DFT results

## MnAlPb in P4/nmm
GGA-PBEsol results
density: 8.845 g/cm³
mean distance to the nearest neighbour: 2.654 Å
lattice constant a: 4.131 Å
lattice constant c: 6.361 Å
mean distance from the Pb site to its 9 nearest neighbours: 2.915 Å